{"compound": "Co2TaSi3", "space_group": "P-4m2", "method": "GGA-PBEsol", "density of states within about 0.2 eV of the Fermi level [states/eV per atom]": 0.414, "shear modulus (Hill average) [GPa]": 84.33, "Young's modulus (Hill average) [GPa]": 221.5, "elastic constant C11 [GPa]": 305.8, "elastic constant C12 [GPa]": 142.8, "elastic constant C13 [GPa]": 140.7}
{"compound": "Y2ZrScP2", "space_group": "Immm", "system": "-1.6% (001) biaxial strain", "method": "r²SCAN", "density of states within about 0.2 eV of the Fermi level [states/eV per atom]": 1.013, "energy relative to the unstrained cell [meV/atom]": 6.209, "mean in-plane stress, positive in tension [GPa]": -3.104}
{"compound": "Zr2TaSn", "space_group": "Cmcm", "method": "GGA-PBEsol", "density of states within about 0.2 eV of the Fermi level [states/eV per atom]": 0.835, "shear modulus (Hill average) [GPa]": 45.28, "Young's modulus (Hill average) [GPa]": 121.8, "Poisson's ratio (Hill average)": 0.345, "longitudinal speed of sound in a polycrystal [km/s]": 4.412, "transverse speed of sound in a polycrystal [km/s]": 2.147}
{"compound": "Mo2O3", "space_group": "R-3c", "system": "+1.5% uniaxial strain along [11-20]", "method": "TASK", "density of states within about 0.2 eV of the Fermi level [states/eV per atom]": 0.132}
{"compound": "CuIn4Sb", "space_group": "C2/m", "system": "cell parameters taken from AgIn4Sb", "method": "HSE06", "density of states within about 0.2 eV of the Fermi level [states/eV per atom]": 0.399}
{"compound": "ordered Sn0.2Ge0.8", "space_group": "R3m", "system": "P = 1.5 GPa", "method": "HSE06", "density of states within about 0.2 eV of the Fermi level [states/eV per atom]": 0.019}
{"compound": "HfZrN", "space_group": "Cmmm", "method": "HSE06", "density of states within about 0.2 eV of the Fermi level [states/eV per atom]": 0.332}
{"compound": "Sn8PbSi", "space_group": "I-4", "system": "cell parameters taken from Sn8GeSi", "method": "WC", "density of states within about 0.2 eV of the Fermi level [states/eV per atom]": 0.046}
{"compound": "V6CuPd", "space_group": "Pm-3", "method": "LDA", "density of states within about 0.2 eV of the Fermi level [states/eV per atom]": 1.482}
{"compound": "WPt5", "space_group": "P-62m", "system": "P = 6 GPa", "method": "GGA-PBEsol", "density of states within about 0.2 eV of the Fermi level [states/eV per atom]": 1.057}
{"compound": "HfIr2", "space_group": "Cmmm", "method": "LDA", "density of states within about 0.2 eV of the Fermi level [states/eV per atom]": 0.581}
{"compound": "cubic BaFeO3", "space_group": "Pm-3m", "system": "+2.4% biaxial strain in the (111) plane", "method": "r²SCAN", "density of states within about 0.2 eV of the Fermi level [states/eV per atom]": 0.131, "largest spin moment on one atom [μB]": 3.453, "energy relative to the unstrained cell [meV/atom]": 14.96, "mean in-plane stress, positive in tension [GPa]": 7.824}
{"compound": "W2NbSb", "space_group": "P42/mmc", "method": "HSE06", "density of states within about 0.2 eV of the Fermi level [states/eV per atom]": 0.426}
{"compound": "Ru5Pt", "space_group": "P-62m", "method": "BEEF-vdW", "density of states within about 0.2 eV of the Fermi level [states/eV per atom]": 0.964, "Drude plasma energy (mean over directions) [eV]": 4.847, "Drude plasma energy (in the basal plane) [eV]": 4.023, "Drude plasma energy (along c) [eV]": 6.174, "resistivity times mean free path, ρλ (mean over directions) [10⁻¹⁶ Ω m²]": 9.356, "resistivity times mean free path, ρλ (in the basal plane) [10⁻¹⁶ Ω m²]": 13.20}
{"compound": "Ti6IrBi", "space_group": "Pm-3", "method": "LDA", "density of states within about 0.2 eV of the Fermi level [states/eV per atom]": 1.148}
{"compound": "Ca2Cu2NAs", "space_group": "P-6m2", "method": "HSE06", "density of states within about 0.2 eV of the Fermi level [states/eV per atom]": 0.042}